First-principles data

a bilayer of PtSSe (Se-Pt-S from the bottom) on H-MoTe2 in AbA CaB stacking, sites lettered from the bottom, anions in capitals, strained to a common lattice by optB86b-vdW (remark: not checked against measurements; sensitive to the choice of valence shells) → energy measured from the AbA BcA registry 2.78 meV per unit cell, distance from the top atomic plane of the lower layer to the bottom atomic plane of the upper layer 3.225 Å
amorphous indium gallium zinc oxide with an atomic ratio of In:Ga:Zn = 2:1:2, In atom (bonded to 5 O at 2.07 to 2.23 Å) (the higher in coupling of 2 such), defect-free, quenched sample 5 by LAK on r2SCAN geometries (remark: such values missed their lab check, which had only other elements; a learned potential made the glass) → ¹¹⁵In nuclear quadrupole coupling constant (C_Q) 269 MHz
near-interface N vacancy in Si3N4/GaN(1-100), 0.5 Å into the GaN from interface 2, at a site bonded to 3 Ga + 1 Si by TASK (remark: one site in one model; includes a wider rearrangement of the stack; involves a charge at which the stack's own anions bond to each other; not converged with the cell's size; the same calculation in HSE06 missed its lab check) → thermodynamic charge transition level ε(+3/+1) referenced to the GaN valence band maximum 0.65 eV
tellurium-doped AlSb (F-43m) with a dopant concentration of 2.7×10²⁰ atoms/cm³ (1.56% of the antimony replaced), periodic array of neutral dopants, at the undoped r2SCAN+rVV10 lattice by r2SCAN (remark: not checked against measurements) → shift of the Fermi level relative to the conduction band edge due to spin-orbit coupling (rigid-band undoped host, same electron count) -0.001 eV